Formula & Case & Method & Remark & Ga 2p binding energy relative to the average for gallium in the defect-free film [eV] \\
\hline
amorphous InGaZnO4 & Ga atom (neighbours O at 1.83, 1.84 and 1.86 Å; H at 1.59 Å; nearest metal Zn at 2.91 Å; 1.59 Å from the defect) at an O vacancy holding one H (charge -1; as H on metal; the missing O was bonded to 1 In, 1 Ga and 1 Zn; nearest metals Ga at 1.8 Å, Zn at 2.1 Å, In at 2.6 Å, Zn at 2.7 Å and Zn at 3.3 Å) & LAK ΔSCF on r²SCAN geometries & not checked against measurements; a learned potential made the glass; it may ionize in a larger cell; metals trap two of the electrons, and in HSE06 such forms are almost never as stable as charge +1; includes a lasting rearrangement of the glass; without the cell's charged background, about 0.2 eV higher per unit of positive charge & -0.04 \\